Computed values

1. Fe3Pt2Pd3 [P-4m2]: PET-OMat-S (machine-learned potential) single-crystal elastic constant C44 84.57 GPa
2. ordered AlP0.5As0.5 [R3m]: PET-OMat-S+D3(BJ) (machine-learned potential) single-crystal elastic constant C44 37.54 GPa
3. rhombohedral perovskite cesium triiodogermanate: PBEsol+D3(BJ) (remark: doubtful: this method may have relaxed the cell to another structure than the given one) single-crystal elastic constant C44 20.64 GPa, VRH Poisson's ratio 0.246, speed of sound (longitudinal, polycrystalline) 2.970 km/s, transverse sound velocity vt of the polycrystalline aggregate 1.725 km/s, Debye characteristic temperature from elastic data 169.8 K
4. Ga2PAs [R3m], on the lattice of In2PAs: GFN1-xTB (tight binding) single-crystal elastic constant C44 23.95 GPa, VRH Poisson's ratio 0.150, speed of sound (longitudinal, polycrystalline) 4.050 km/s, transverse sound velocity vt of the polycrystalline aggregate 2.599 km/s, Debye characteristic temperature from elastic data 282.5 K